DFT results

Li4Br3Cl (Pm-3m)
functional: PBE
ΔE_mix vs. Fm-3m LiCl and Fm-3m LiBr: 10.30 meV/atom